Simulation summary

4H-SiC, F interstitial complexed with B at the C position, 4H host, defect of charge +2 at the C site having 4 Si atoms 1.89 Å away by r²SCAN (remark: such values missed their lab check) → initial-state C 1s binding-energy shift from the perfect crystal (mean over 4 atoms 3.0 Å from the defect's centre) 0.88 eV, initial-state C 1s binding-energy shift from the perfect crystal (mean over 2 atoms 3.1 Å from the defect's centre) 1.27 eV, initial-state C 1s binding-energy shift from the perfect crystal (mean over 2 atoms 3.3 Å from the defect's centre, the lower in value of 2 sorts there) 0.65 eV, initial-state C 1s binding-energy shift from the perfect crystal (mean over 2 atoms 3.3 Å from the defect's centre, the higher in value of 2 sorts there) 0.72 eV, initial-state C 1s binding-energy shift from the perfect crystal (one atom 4.8 Å from the defect's centre) 1.33 eV
cubic diamond (C), substitutional Pt dopant, in the q = 0 charge state by r²SCAN (remark: such values missed their lab check; the ground state's spin is unsure; one k-point can split like atoms by about 0.3 eV) → initial-state C 1s binding-energy shift from the perfect crystal (mean over 2 atoms 1.8 Å from the defect's centre) -1.46 eV, initial-state C 1s binding-energy shift from the perfect crystal (mean over 2 atoms 1.9 Å from the defect's centre) 0.02 eV, initial-state C 1s binding-energy shift from the perfect crystal (mean over 4 atoms 2.4 Å from the defect's centre) 0.12 eV, initial-state C 1s binding-energy shift from the perfect crystal (mean over 2 atoms 2.6 Å from the defect's centre) 0.17 eV, initial-state C 1s binding-energy shift from the perfect crystal (mean over 2 atoms 2.7 Å from the defect's centre, the 3rd highest in value of 3 sorts there) -0.34 eV, initial-state C 1s binding-energy shift from the perfect crystal (mean over 3 atoms 2.7 Å from the defect's centre, the 2nd highest in value of 3 sorts there) 0.02 eV